With LAK on r²SCAN geometries, we obtain for an In atom (bonded to 6 O at 2.06 to 2.46 Å) in amorphous phase of In-Ga-Zn-O with 3:1:1 cation stoichiometry (undefected host, quenched structure no. 6) (remark: such values missed their lab check, which had only other elements; a learned potential made the glass) a quadrupole coupling constant C_Q of ¹¹⁵In of -250 MHz. With LAK on r²SCAN geometries, we obtain for an In atom (bonded to 5 O; 2.28 Å from the defect) at an O vacancy (charge 0; the missing O was bonded to 2 In, 1 Ga and 1 Zn; nearest metals Zn at 1.4 Å, In at 1.8 Å, In at 2.3 Å, Ga at 2.7 Å and Ga at 3.8 Å) in amorphous phase of In-Ga-Zn-O with 2:3:1 cation stoichiometry (remark: such values missed their lab check, which had only other elements; a learned potential made the glass) a quadrupole coupling constant C_Q of ¹¹⁵In of 205 MHz. With LAK on r²SCAN geometries, we obtain for an In atom (bonded to 5 O; to 6 O without the defect; 3.14 Å from the defect) at an O vacancy holding two H (charge 0; as two H on metals; the missing O was bonded to 3 Ga; nearest metals Ga at 1.9 Å, Ga at 1.9 Å, Ga at 2.1 Å, Ga at 3.1 Å and Ga at 3.6 Å) in amorphous In-Ga oxide (In:Ga = 1:5) (remark: such values missed their lab check, which had only other elements; a learned potential made the glass) a quadrupole coupling constant C_Q of ¹¹⁵In of -275 MHz. Calculations on an In atom (bonded to 6 O; 2.68 Å from the defect) at interstitial H (charge -1; as a hydroxyl; nearest metals In at 2.6 Å, In at 2.6 Å, In at 2.7 Å, Ga at 3.1 Å and In at 3.1 Å) in amorphous phase of In-Ga-Zn-O with 4:1:1 cation stoichiometry with LAK on r²SCAN geometries (remark: such values missed their lab check, which had only other elements; a learned potential made the glass; metals trap two of the electrons, and in HSE06 such forms are almost never as stable as charge +1; includes a lasting rearrangement of the glass) yield a quadrupole coupling constant C_Q of ¹¹⁵In of 173 MHz.